| formula | symmetry | theory | Hill-averaged shear modulus GH [GPa] | Hill-averaged Young's modulus [GPa] | c11 [GPa] | c12 [GPa] | c13 [GPa] | c33 [GPa] |
|---|---|---|---|---|---|---|---|---|
| tetragonal GaCd₂AgSe₄ | I4̄2m | PET-OMAD-S (machine-learned potential) | 17.24 | 46.69 | 68.53 | 47.10 | 46.18 | 64.02 |